According to r²SCAN, Cd2OS [Cm] (at 300 kelvin) has a frequency below which phonons contribute 50% of κL of 41 cm^-1 and a frequency below which phonons contribute 90% of κL of 115 cm^-1.

According to r²SCAN, PdLa3O6 [R-3] (at 300 kelvin) has a frequency below which phonons contribute 50% of κL of 45 cm^-1 and a frequency below which phonons contribute 90% of κL of 130 cm^-1.

At the r²SCAN level, Ba2ZnN2 [I4/mmm] (at 300 K) shows a frequency below which phonons contribute 50% of κL of 59 cm^-1 and a frequency below which phonons contribute 90% of κL of 264 cm^-1.

At the r2SCAN+U level, InNiF6 [P-1] (at 600 kelvin) shows a frequency below which phonons contribute 50% of κL of 51 cm^-1 and a frequency below which phonons contribute 90% of κL of 158 cm^-1.

According to r2SCAN+U, Er2Mn2O7 [Fd-3m] (at 300 K) has a frequency below which phonons contribute 50% of κL of 64 cm^-1 and a frequency below which phonons contribute 90% of κL of 251 cm^-1.

According to r²SCAN, PbSbO2Cl [Cmcm] (at 300 kelvin) has a frequency below which phonons contribute 50% of κL of 50 cm^-1 and a frequency below which phonons contribute 90% of κL of 346 cm^-1.

According to r2SCAN+U, LiCrW2O8 [C2/c] (at 300 K) has a frequency below which phonons contribute 50% of κL of 62 cm^-1 and a frequency below which phonons contribute 90% of κL of 223 cm^-1.

At the r²SCAN level, AlIn2N3 [Cmc2_1] (at 600 kelvin) shows a frequency below which phonons contribute 50% of κL of 63 cm^-1 and a frequency below which phonons contribute 90% of κL of 123 cm^-1.

At the r2SCAN+rVV10 level, La4N2Te3 [Pnma] (at 600 kelvin) shows a frequency below which phonons contribute 50% of κL of 34 cm^-1 and a frequency below which phonons contribute 90% of κL of 351 cm^-1.

According to r²SCAN, A15 PtMo3 [Pm-3n] (at 300 kelvin) has a frequency below which phonons contribute 50% of κL of 73 cm^-1 and a frequency below which phonons contribute 90% of κL of 185 cm^-1.

At the r2SCAN+rVV10 level, AlGeTe3 [P-31m] (at 600 kelvin) shows a frequency below which phonons contribute 50% of κL of 37 cm^-1 and a frequency below which phonons contribute 90% of κL of 72 cm^-1.

According to r²SCAN, In2Pd2O7 [Fd-3m] (at 300 kelvin) has a frequency below which phonons contribute 50% of κL of 55 cm^-1 and a frequency below which phonons contribute 90% of κL of 167 cm^-1.

According to r²SCAN, MgOHF [Pnma] (at 300 kelvin) has a frequency below which phonons contribute 50% of κL of 115 cm^-1 and a frequency below which phonons contribute 90% of κL of 266 cm^-1.

At the r2SCAN+U level, AlMnYO5 [Pbam] (at 300 kelvin) shows a frequency below which phonons contribute 50% of κL of 88 cm^-1 and a frequency below which phonons contribute 90% of κL of 227 cm^-1.

According to r²SCAN, Na5SnP3 [P21/c] (at 300 K) has a frequency below which phonons contribute 50% of κL of 37 cm^-1 and a frequency below which phonons contribute 90% of κL of 156 cm^-1.

According to r²SCAN, ZnInGaSe2S2 [C2] (at 300 K) has a frequency below which phonons contribute 50% of κL of 38 cm^-1 and a frequency below which phonons contribute 90% of κL of 67 cm^-1.

At the r2SCAN+rVV10 level, Sr2CsCl5 [Immm] (at 300 kelvin) shows a frequency below which phonons contribute 50% of κL of 43 cm^-1 and a frequency below which phonons contribute 90% of κL of 149 cm^-1.

At the r²SCAN level, ScMnZnS4 [Imma] (at 600 kelvin) shows a frequency below which phonons contribute 50% of κL of 48 cm^-1 and a frequency below which phonons contribute 90% of κL of 139 cm^-1.

According to r²SCAN, SrPtTeO6 [P312] (at 600 K) has a frequency below which phonons contribute 50% of κL of 73 cm^-1 and a frequency below which phonons contribute 90% of κL of 178 cm^-1.

At the r²SCAN level, Ga2Mg2SrN4 [Cm] (at 600 kelvin) shows a frequency below which phonons contribute 50% of κL of 74 cm^-1 and a frequency below which phonons contribute 90% of κL of 292 cm^-1.

At the r²SCAN level, CuLuO2 [P6_3/mmc] (at 300 kelvin) shows a frequency below which phonons contribute 50% of κL of 46 cm^-1 and a frequency below which phonons contribute 90% of κL of 119 cm^-1.

According to r2SCAN+rVV10, Ba2CaIn2P4 [C2/m] (at 600 K) has a frequency below which phonons contribute 50% of κL of 42 cm^-1 and a frequency below which phonons contribute 90% of κL of 118 cm^-1.

According to r²SCAN, perovskite MgNaH3 (at 300 kelvin) has a frequency below which phonons contribute 50% of κL of 76 cm^-1 and a frequency below which phonons contribute 90% of κL of 258 cm^-1.

According to r2SCAN+rVV10, PtSnS4 [C2/m] (at 300 K) has a frequency below which phonons contribute 50% of κL of 66 cm^-1 and a frequency below which phonons contribute 90% of κL of 123 cm^-1.